Calculated properties

When AuIn$_{2}$Pd (P-3m1) is calculated with DFT-LDA, the theoretical VBM–CBM gap is 0.00 eV.